At the DFT-r2SCAN level, an O vacancy with added NH near the interface of SiO2 on the polar faces of GaN (0.7 Å into the amorphous SiO2 from interface 1, the Ga face, (0001), of GaN against SiO2) (remark: one site in one model; this method missed its lab check) shows a N-H bond length (charge state 0) of 1.025 Å, a harmonic N-H stretch wavenumber (charge state 0) of 3365 cm-1, an anharmonic N-H stretch wavenumber (charge state 0) of 3199 cm-1, a harmonic N-D stretch wavenumber (charge state 0) of 2459 cm-1 and an anharmonic N-D stretch wavenumber (charge state 0) of 2370 cm-1.
At the HSE06 on r2SCAN geometries level, a single Mo impurity atom in amorphous BN with sp² bonding (defect charge +2, EF at mid-gap, mean over cells (lowest-energy site in each)) (remark: not checked against measurements; the glass is a bond-switching model; the glass settled further in some cells) shows a solution energy (against a free Mo atom) of -2.77 eV.
At the r2SCAN ΔSCF on r2SCAN+rVV10 geometries level, a C atom (in C6H14N; bonded to 3 H and C; one of 4 alike) of the adsorbed product of the step SiH3* → SiH2* + H* (earlier: SiH3(NiPr2) dissociates at its bond to NiPr2) on bare TiN(100) (coverage 0.86 per nm²) (remark: its lab check passed, but had no case like this; the product may have lower forms; the hole is probably overscreened in this small cell) shows a core-level C 1s binding energy (from the Fermi level, calibrated to one measured line) of 285.50 eV.
According to DFT-PBEsol, wz-ZnO alloyed with Se at an anion fraction of 8.33% (stress-free conditions, Zn₄₈O₄₄Se₄ computational cell, 48 formula units reversing polarization by the lowest-barrier unconstrained path located) (remark: not checked against measurements) has a switching barrier of 60.0 meV per formula unit.
At the LDA on r2SCAN+rVV10 geometries level, a shorted metal-ferroelectric-metal structure of Pca2_1 Hf₀.₅Zr₀.₅O₂(111) with Ru(0001) as top and bottom electrodes (6 cation planes thick, ordered alloy, hcp Ru strained to fit the film, abrupt single-domain model, polarization counted from cubic fluorite, with Ge in place of all the outermost cations at its top interface) (remark: not checked against measurements) shows a difference between the polarities in the two interfaces' mean electron barrier (polarized up minus down) of -0.17 eV and an energy difference between the polarities (polarized up minus down) of -0.47 J/m².
At the r2SCAN-D4//ωB97X-D3(BJ) level, the gas-phase ligand exchange WO(CH3)2F2 + Al(CH3)3 → WO(CH3)3F + Al(CH3)2F (remark: not checked against measurements) shows a reaction enthalpy at 298 K of -47.1 kJ/mol.
At the B3LYP-D4/C-PCM level, the intermediate in the aqueous cleavage of the Si-N bond of Si(NHSiH3)2(NH2)-NH2 (a cluster model of silicon nitride) by HF with HCl (3 further explicit waters, etchant at 1 mol/L, its parts already together, associative path; at this point: adduct) shows a Si-N distance (bond to the leaving group) of 1.965 Å, a Si-F distance (new bond) of 1.721 Å and an angle between the new bond and the bond to the leaving group of 176 degrees.
According to LAK on r2SCAN geometries, a Ga atom (with a share of the trapped electrons; neighbours O at 1.97, 2.01 and 2.04 Å; nearest metal Zn at 2.90 Å; 1.65 Å from the defect) at an O vacancy with one H 3.1 Å away (charge -1; as H on metal; the missing O was bonded to 3 Ga; the metals nearest to the vacant site are Ga at 1.6 Å, Ga at 2.3 Å, Ga at 2.6 Å, Ga at 3.0 Å and Zn at 3.2 Å) in a-In–Ga–Zn–O with cation ratio In:Ga:Zn = 1:4:1 (remark: such values missed their lab check; a learned potential made the glass; it may ionize in a larger cell; metals trap two of the electrons, and in HSE06 such forms are almost never as stable as charge +1; includes a lasting rearrangement of the glass) has a quadrupole coupling C_Q of ⁷¹Ga of -22.7 MHz and a field-gradient asymmetry η of 0.08.